Simulation summary

lutetium titanium silicide (LuTiSi) [P4/nmm] by r2SCAN meta-GGA → shear modulus G 64 GPa, Young's modulus 159 GPa
K2Ba2Te3 [P213] by r2SCAN+rVV10 → shear modulus G 16 GPa, Young's modulus 40 GPa